hybrid DFT (HSE06) run on ZrHfScBa₃O₈F [Amm2] finished: theoretical smallest direct gap = 5.11 eV, theoretical density = 6.64 g/cm^3, formation energy with respect to competing phases = 24 meV/atom